Formula, System, Method, Remark, Result
α-quartz SiO2(0001) with 9.7 geminal silanols per nm², "etch step (*O)2Si(OH)2 + HF(g) + NH3(g) → (*O)SiF(OH)2 + *OH + NH3(g) (HF breaking the Si-O back bond, with NH3 as the proton's relay), 1.44 nm² cell", r2SCAN+rVV10, -, "ZPE correction to E_a (from the adsorbed state) 0.13 eV; zero-point vibrational energy correction to the TS energy, with separated reactants as the zero of energy 0.29 eV; ZPE correction to the coadsorption energy of the two reactant molecules before reaction 0.16 eV; change in zero-point energy from the separated reactants to the separated products 0.10 eV"
otherwise clean Si(001)-2×1 with its in-plane lattice constant strained by −1.5%, "reaction H* + H* → H2(g) (recombinative desorption) at the two atoms of one dimer (Si-H and Si-H), 2.29 nm² cell", r2SCAN+rVV10, -, "ZPE correction to the barrier -0.10 eV; zero-point correction to ΔE_rxn, to the separated products -0.16 eV"
Si(001) surface with a 2×1 surface unit cell and H termination, "reaction H* + H* → H2(g) (recombinative desorption) at facing atoms of two dimer rows (Si-H and Ge-H), 2.36 nm² cell", r2SCAN+rVV10, -, "ZPE correction to the barrier -0.14 eV; zero-point correction to ΔE_rxn, to the separated products -0.15 eV"
AlN(101̄0) with adsorbed NH₂ (one per top Al) and H (one per top N), "reaction N-H* + ZnEt2 → N-ZnEt* + C2H6 (first ligand exchange), 0.93 nm² cell", r2SCAN+rVV10, -, "zero-point vibrational contribution to the activation energy out of the adsorbed precursor state -0.07 eV; ZPE correction to the apparent activation barrier, measured from the separated reactants -0.07 eV; ZPE correction to the adsorption energy of the unreacted adsorbed state 0.00 eV; zero-point correction to ΔE_rxn, from the separated reactants to the separated products 0.01 eV"
bare β-Si3N4(0001), "reaction HfCl4 → HfCl3* + Cl* (dissociative adsorption), 1.50 nm² cell", r2SCAN+rVV10, other bonds change too; the saddle covers only a later part of the step, "ZPE correction to the activation barrier, measured from the start of the path -0.02 eV; ZPE correction to the apparent activation barrier, measured from the separated reactants 0.03 eV"
clean Ge(100)-p(2×2) with buckled dimers, "reaction Hf(NMe2)3* → Hf(NMe2)2* + NMe2* (further dissociation; following Hf(NMe2)4 → Hf(NMe2)3* + NMe2*; the grafted Hf is bonded to three Ge of the surface), 1.28 nm² cell", r2SCAN+rVV10, -, zero-point correction to the activation barrier (from an intermediate) -0.02 eV; ZPE contribution to the reaction energy ΔE -0.02 eV
"H/GaN(0001), with the reaction site excluded from the H coverage", "reaction OH* + H* → H2O(g) (recombinative desorption) at two neighbouring top atoms (Ga-OH and Ga-H), H on three top atoms in four, 1.05 nm² cell", r2SCAN+rVV10, -, "ZPE correction to the barrier -0.05 eV; zero-point correction to ΔE_rxn, to the separated products 0.00 eV"
Re(0001) with a terrace Br coverage of 1.0 nm⁻², "etch step *Re + *Br → ReBr(g) (the Re is an adatom, and takes Br from the terrace), 1.05 nm² cell", r2SCAN+rVV10, -, ΔZPE of the barrier -0.01 eV
amorphous InGaZnO₄ surface with an OH density of 6.9 nm⁻², "etch step *Ga + *OH + HF(g) → *Ga-F + H2O(g) (HF turning OH into H2O, with its F going to Ga), 1.16 nm² cell", r2SCAN+rVV10, "one patch of a glass that a learned potential made; the surface is metastable, as it has a lower form", "ZPE correction to E_a (from the adsorbed state) 0.05 eV; zero-point vibrational energy correction to the TS energy, with separated reactants as the zero of energy 0.10 eV; ZPE correction to the adsorption energy before reaction 0.05 eV; change in zero-point energy from the separated reactants to the separated products 0.00 eV"
"clean Si(001)-2×1, with one C atom just under the site", "reaction AsH3(g) → AsH2* + H* (dissociative adsorption) at the two atoms of one dimer (bare Si and bare Si), 2.36 nm² cell", r2SCAN+rVV10, -, "zero-point vibrational contribution to the activation energy out of the adsorbed precursor state -0.08 eV; ZPE correction to the apparent activation barrier, measured from the separated reactants -0.01 eV; ZPE correction to the adsorption energy of the unreacted adsorbed state 0.07 eV; ZPE contribution to the overall reaction energy, from the separated reactants to the product 0.07 eV"
"clean Si(001)-(2×1) surface, ε_xx = ε_yy = +3.0%", "reaction As (adatom) + Si (top layer) → As (top layer) + Si (adatom) (an adatom's exchange into the top layer), 2.51 nm² cell", r2SCAN+rVV10, a bare dimer is flat rather than buckled in some state; a structure isn't fully relaxed; its electronic state is in doubt; on this stretched face a flat dimer may be lower, ZPE correction to the barrier -0.02 eV; ZPE contribution to the reaction energy ΔE 0.00 eV
clean Si(001)-2×1, "reaction SiH2Cl2(g) → SiHCl2* + H* (dissociative adsorption; SiHCl2 goes to the P atom and H to the Si atom) at the two atoms of one dimer (bare Si and bare P), 2.36 nm² cell", r2SCAN+rVV10, -, "zero-point vibrational contribution to the activation energy out of the adsorbed precursor state -0.02 eV; ZPE correction to the apparent activation barrier, measured from the separated reactants -0.01 eV; ZPE correction to the adsorption energy of the unreacted adsorbed state 0.01 eV; ZPE contribution to the overall reaction energy, from the separated reactants to the product 0.03 eV"
otherwise H-terminated Ge(001)-(2×1), "reaction BH3(g) → BH2* + H* (dissociative adsorption; BH2 goes to the Sn atom and H to the Ge atom) at the two atoms of one dimer (bare Ge and bare Sn), 2.56 nm² cell", r2SCAN+rVV10, -, "zero-point vibrational contribution to the activation energy out of the adsorbed precursor state -0.06 eV; ZPE correction to the apparent activation barrier, measured from the separated reactants 0.03 eV; ZPE correction to the adsorption energy of the unreacted adsorbed state 0.08 eV; ZPE contribution to the overall reaction energy, from the separated reactants to the product 0.06 eV"